Computed values

Compound	Case	Theory	Remark	Result
dangling bond of N3≡Ga• type near the GaN(1-100)/Si3N4 interface	0.7 Å into the GaN from interface 1, total charge 0, reaction: Ga• + H2 → Ga-H + H	HISS	one path at one site in one model; a doubtful saddle; no saddle lies above both ends; not checked against measurements	apparent reaction barrier measured from the isolated neutral dangling bond and gaseous H2 1.58 eV
a Si dangling bond (backed by three O) near the interface of SiO2 on Si0.75Ge0.25(110) strained to Si	4.3 Å into the amorphous SiO2 from interface 2, total charge 0, reaction: Si• + H2 → Si-H + H	HISS	one path at one site in one model; the same calculation in HSE06 missed its lab check	apparent reaction barrier measured from the isolated neutral dangling bond and gaseous H2 0.58 eV; E(separated products) − E(separated reactants) 0.20 eV
a Si dangling bond (backed by three Si) near the interface of SiO2 on Si(001)	0.7 Å into the Si from interface 2, total charge 0, reaction: Si• + H2 → Si-H + H	DFT-HSE06	one path at one site in one model; the released atom ends up bonded, not free; an end point may not be fully relaxed; more than one step, with one saddle converged; this method missed its lab check	apparent reaction barrier measured from the isolated neutral dangling bond and gaseous H2 1.22 eV
N DB with two Ga back bonds and one Al back bond near the Si3N4/Al0.25Ga0.75N interfaces on the polar faces	1.0 Å into the Al0.25Ga0.75N from interface 2, the N face, (000-1), of Al0.25Ga0.75N against Si3N4, total charge 0, reaction: N• + H2 → N-H + H	r2SCAN+rVV10	one path at one site in one model; the bonds that change differ from those named; the released atom ends up bonded, not free; an end point may not be fully relaxed; more than one step, with one saddle converged; not checked against measurements	apparent reaction barrier measured from the isolated neutral dangling bond and gaseous H2 0.72 eV
Ge dangling bond back-bonded to three Ge atoms near the GeO2/Ge(001) interface	1.5 Å into the Ge from interface 2, total charge 0, reaction: Ge• + H2 → Ge-H + H	r2SCAN+rVV10	one path at one site in one model; the released atom ends up bonded, not free; not checked against measurements	apparent reaction barrier measured from the isolated neutral dangling bond and gaseous H2 0.92 eV; E(separated products) − E(separated reactants) 1.54 eV
Si3≡C• dangling bond near the SiO2/4H-SiC polar-face interfaces, model 4	0.8 Å into the 4H-SiC from interface 2, the C face, (000-1), of 4H-SiC against SiO2, total charge 0, reaction: C• + H2 → C-H + H	RPBE	one path at one site in one model; the same calculation in HSE06 missed its lab check	apparent reaction barrier measured from the isolated neutral dangling bond and gaseous H2 1.32 eV; E(separated products) − E(separated reactants) 0.42 eV
an N dangling bond (backed by three Ga) near the interface of Al2O3 on GaN(0001)	1.0 Å into the GaN from interface 2, the N face, (000-1), of GaN against Al2O3, total charge 0, reaction: N• + H2 → N-H + H	HISS	one path at one site in one model; not checked against measurements	apparent reaction barrier measured from the isolated neutral dangling bond and gaseous H2 0.52 eV; energy of the reaction-path end point relative to the neutral dangling bond and H2 at infinite separation 0.01 eV; E(separated products) − E(separated reactants) -0.30 eV
a Ga dangling bond (backed by three N) near the interface of SiO2 on GaN(1-100)	0.7 Å into the GaN from interface 2, total charge 0, reaction: Ga• + H2 → Ga-H + H	DFT-r2SCAN	one path at one site in one model; a doubtful saddle; no saddle lies above both ends; not checked against measurements	apparent reaction barrier measured from the isolated neutral dangling bond and gaseous H2 1.30 eV